{"formula": "Sc3TaN4", "sg": "Cmmm", "case": "neutral N vacancy, N-rich", "xc": "DFT-r2SCAN", "formation energy [eV]": 3.91}
{"formula": "Zn4Pd4La3", "sg": "Immm, #71", "case": "neutral vacant La site, La-rich regime", "xc": "DFT-r2SCAN", "formation energy [eV]": 2.92}